Task: estimate the ωB97M-V//ωB97X-D3(BJ) result for the gas-phase oxidative addition Mo(EtCp)2 + HCl → MoH(EtCp)2Cl (remark: this method missed its lab check on transition metals' reaction enthalpies).
Answer: ΔH_rxn at 298 K -160.3 kJ/mol, reaction free energy ΔG at 100 °C and 1 bar -97.1 kJ/mol, reaction free energy ΔG at 200 °C and 1 bar -80.0 kJ/mol, reaction free energy ΔG at 300 °C and 1 bar -63.0 kJ/mol and reaction free energy ΔG at 400 °C and 1 bar -46.0 kJ/mol

Q: What does CCSD(T)//ωB97X-D3(BJ) give for the addition reaction MoOCl3 + BCl3 → Mo(BCl2O)Cl4 in the gas phase (remark: not checked against measurements)?
A: The ΔH_rxn at 298 K is -14.5 kJ/mol.

Task: estimate the r2SCAN-D4//ωB97X-D3(BJ) result for the ligand redistribution TaH2I3(g) + AlH3(g) → TaH3I2(g) + AlH2I(g) (remark: not checked against measurements).
Answer: ΔH_rxn at 298 K 7.4 kJ/mol

Q: What does PW6B95-D3(BJ)//ωB97X-D3(BJ) give for the gas-phase protolysis Ni(Me-amd)2 + HCOOH → Ni(Me-amd)(HCOO) + HMe-amd (HMe-amd: N,N'-dimethylacetamidine, Me-amd: N,N'-dimethylacetamidinate) (remark: the same calculation in ωB97M-V missed its lab check on transition metals' reaction enthalpies; spin-contaminated)?
A: The ΔH_rxn at 298 K is -17.2 kJ/mol.

Q: What does r2SCAN-D4//ωB97X-D3(BJ) give for the gas-phase abstraction Mo((CH3)3CN)2Cl2 + CH3 → Mo((CH3)3CN)2Cl + CH3Cl (remark: the same calculation in ωB97M-V missed its lab check on transition metals' reaction enthalpies)?
A: The ΔH_rxn at 298 K is 87.1 kJ/mol.

Q: What does CCSD(T)//ωB97X-D3(BJ) give for the ligand redistribution HfHF3(g) + SiH4(g) → HfH2F2(g) + SiH3F(g) (remark: not checked against measurements)?
A: The ΔH_rxn at 298 K is 107.6 kJ/mol.

Task: estimate the PBE0-D3(BJ)//ωB97X-D3(BJ) result for the gas-phase protolysis WH2Cp2 + CH3CH2OH → WH2(CH3CH2O)Cp + CpH (remark: the same calculation in ωB97M-V missed its lab check on transition metals' reaction enthalpies).
Answer: ΔH_rxn at 298 K 130.4 kJ/mol

Task: estimate the PW6B95-D3(BJ)//ωB97X-D3(BJ) result for the gas-phase abstraction RhH(PF3)4 + OH → Rh(PF3)4 + H2O (remark: the same calculation in ωB97M-V missed its lab check on transition metals' reaction enthalpies).
Answer: ΔH_rxn at 298 K -177.3 kJ/mol

Q: What does CCSD(T)//ωB97X-D3(BJ) give for the gas-phase abstraction reaction of Br atoms with SiHCl3 to give SiCl3 and HBr?
A: The ΔH_rxn at 298 K is 23.4 kJ/mol.

Q: What does r2SCAN-D4//ωB97X-D3(BJ) give for the ligand redistribution PtH2F4(g) + BH3(g) → PtH3F3(g) + BH2F(g) (remark: not checked against measurements; a species has a lower, rearranged form; strong spin-orbit coupling is left out)?
A: The ΔH_rxn at 298 K is 32.9 kJ/mol.

Task: estimate the PW6B95-D3(BJ)//ωB97X-D3(BJ) result for the gas-phase ligand exchange Sc(acac)3 + BH3 → ScH(acac)2 + BH2OC(CH3)(CHC(CH3)(O)) (acac: acetylacetonate) (remark: not checked against measurements).
Answer: ΔH_rxn at 298 K 65.5 kJ/mol

Task: estimate the PW6B95-D3(BJ)//ωB97X-D3(BJ) result for the gas-phase protolysis MoF6 + PH3 → Mo(PH2)F5 + HF (remark: the same calculation in ωB97M-V missed its lab check on transition metals' reaction enthalpies).
Answer: ΔH_rxn at 298 K 73.6 kJ/mol

Task: estimate the ωB97M-V//ωB97X-D3(BJ) result for the gas-phase oxidative addition IrCl3 + H2O → IrH(OH)Cl3 (remark: this method missed its lab check on transition metals' reaction enthalpies; strong spin-orbit coupling is left out).
Answer: ΔH_rxn at 298 K 10.3 kJ/mol, reaction free energy ΔG at 100 °C and 1 bar 66.1 kJ/mol, reaction free energy ΔG at 200 °C and 1 bar 80.7 kJ/mol, reaction free energy ΔG at 300 °C and 1 bar 95.0 kJ/mol and reaction free energy ΔG at 400 °C and 1 bar 109.0 kJ/mol

Q: What does PW6B95-D3(BJ)//ωB97X-D3(BJ) give for the gas-phase silylation Pt(MeCp)(CH3)3 + SiHCl3 → Pt(SiCl3)(MeCp)(CH3)2 + CH4 (remark: not checked against measurements)?
A: The ΔH_rxn at 298 K is -159.0 kJ/mol.

Q: What does CCSD(T)//ωB97X-D3(BJ) give for the ligand redistribution SiF4(g) + BBr3(g) → SiBrF3(g) + BBr2F(g) (remark: not checked against measurements)?
A: The ΔH_rxn at 298 K is 4.4 kJ/mol.

Q: What does PBE0-D3(BJ)//ωB97X-D3(BJ) give for the ligand redistribution BH(CH3)2(g) + SiH4(g) → BH2CH3(g) + SiH3CH3(g) (remark: not checked against measurements)?
A: The ΔH_rxn at 298 K is 16.2 kJ/mol.